Compound & Symmetry & System & lab value & Theory & Result \\
\hline
1T-PtSe2 & P-3m1 & +1.5% biaxial strain in the (0001) plane & - & DFT-PBE & near-Fermi-level density of states (DOS, window half-width ≈ 0.2 eV) 0.233 states/eV per atom; average electron speed at the Fermi level 4.845 10⁵ m/s \\
AsI3 & R-3 & +1% uniaxial strain along [1-100] & unstrained AsI3 (R-3): band gap = 2.08 eV (293 K, indirect, optical absorption) & r²SCAN+D3(BJ) & calculated band-gap energy 2.4 eV \\
GaTlSeTe & Pm & - & - & DFT-PBEsol & E$_f$ -0.4 eV/atom \\
RhPt2 & P-3m1 & +1.5% biaxial strain in the (0001) plane & - & DFT-PBE & lattice parameter a 2.819 angstrom; unit cell dimension c 6.694 angstrom; theoretical density 17.78 g/cm^3; average nearest-neighbor distance ⟨d$_{NN}$⟩ 2.735 angstrom; shortest bond length from Rh to its first coordination sphere 2.735 angstrom; longest Rh–neighbour distance in the first coordination sphere 2.819 angstrom \\